{"formula": "Ru_Sc at the Σ5 (310)[001] STGB in L1₂ Al3Sc", "case": "1.06 nm² per solute atom", "xc": "RPBE", "remark": "not checked against measurements", "change in ideal work of separation per segregant atom, Rice-Wang thermodynamic model, segregant remaining at its as-fractured site (negative if embrittling) [eV]": 1.34}
{"formula": "tetragonal P42/nmc Hf0.5Zr0.5O2", "case": "Hf16Zr16O64 SQS supercell, one configuration, matched to the polar phase's (001) plane at -2% biaxial strain, own lowest-energy orientation", "xc": "r2SCAN+rVV10", "average transverse effective charge Z*T of Hf [e]": 5.32, "average transverse effective charge Z*T of Zr [e]": 5.40, "average transverse effective charge Z*T of O [e]": -2.68}
{"formula": "Si(001)-(2×1):H surface with SB steps of the nonrebonded type, bare only at the reaction site", "case": "reaction AsH3(g) → AsH2* + H* (dissociative adsorption) at two neighbouring atoms of a step's edge (bare Si and bare Si), 4.73 nm² surface cell", "xc": "rev-vdW-DF2//r2SCAN+rVV10", "remark": "r2SCAN+rVV10 missed its lab check on barriers; a spin crossing wasn't calculated", "Ea (relative to the adsorbed state) [eV]": 0.06, "transition-state energy relative to the separated reactants [eV]": -0.64, "reverse activation energy [eV]": 1.92}
{"formula": "gaseous CF3OCHF2", "case": "name: difluoromethyl trifluoromethyl ether", "xc": "binary-encounter-Bethe (BEB) theory on Hartree-Fock orbitals with an ωB97M-V threshold", "remark": "not checked against measurements", "total ionisation cross section σ_ion for 15 eV electrons [Å²]": 0.0522, "total ionisation cross section σ_ion for 20 eV electrons [Å²]": 0.499, "total ionisation cross section σ_ion for 30 eV electrons [Å²]": 2.86, "total ionisation cross section σ_ion for 50 eV electrons [Å²]": 6.11, "total ionisation cross section σ_ion for 70 eV electrons [Å²]": 7.68, "total ionisation cross section σ_ion for 100 eV electrons [Å²]": 8.56}
{"formula": "the first transition state in the aqueous cleavage of the Si-C bond of SiF3-CH3 (a cluster model of a low-k organosilicate) by HF", "case": "4 further explicit waters, etchant at 1 mol/L, associative path; at this point: Si-F forms and H transfer", "xc": "ωB97M-V/SMD//B3LYP-D4", "WBI of the Si–C bond to the leaving group": 0.85, "intrinsic atomic orbital (IAO) charge on the Si center [e]": 1.99, "IAO partial charge of the leaving carbon atom [e]": -0.95, "Si-F WBO (bond being formed)": 0.10}
{"formula": "silicon nitride wet-etch step in which water, aided by H3PO4, cleaves the Si-N bond of the model cluster Si(NHSiH3)2(NH2)-NH2 in aqueous solution", "case": "3 extra explicit H2O, [etchant] = 1 M, associative pathway", "xc": "ωB97M-V/C-PCM//B3LYP-D4", "remark": "this method missed its lab check; the change with temperature is unreliable; ωB97M-V's Si-N barriers are far below those from measured etch rates", "log10 of the Eyring rate constant per bond (s⁻¹) at 80 °C and 1 M etchant": 2.3, "log10 of the Eyring rate constant per bond (s⁻¹) at 160 °C and 1 M etchant": 4.4}
{"formula": "O vacancy near the SiO2/Si0.75Ge0.25(001) interface, Si0.75Ge0.25 coherently strained to Si", "case": "d = 2.1 Å from interface 2 into a-SiO2, local coordination 2 × Si", "xc": "HSE06", "remark": "one site in one model; this method missed its lab check", "one third of the trace of the 29Si hyperfine tensor A, atom with the most spin, charge state +1 [MHz]": -1168.9}
{"formula": "reaction Ir(EtCp)(chd)(g) + 69/4 O2(g) → Ir(s) + 13 CO2(g) + 17/2 H2O(g)", "case": "chd: 1,3-cyclohexadiene", "xc": "optB88-vdW//rev-vdW-DF2", "remark": "this method missed its lab check, putting depositions too far uphill", "ZPE-uncorrected reaction energy (electronic energies only) [eV]": -72.14, "reaction Gibbs energy at 200 °C with all gaseous species at partial pressures of 1 bar [eV]": -73.71, "reaction Gibbs energy at 300 °C with all gaseous species at partial pressures of 1 bar [eV]": -74.13, "reaction Gibbs energy at 400 °C with all gaseous species at partial pressures of 1 bar [eV]": -74.55}